[RPBE on rescaled r2SCAN geometries] VSi2 [P6222], B trapped at a vacancy of V, B next to 4 Si and 3 V (remark: not checked against measurements): binding energy of interstitial B to the vacancy (positive if they attract, without zero-point energy) = 0.41 eV, binding energy of interstitial B to the vacancy (positive if they attract, with zero-point energy from r2SCAN) = 0.40 eV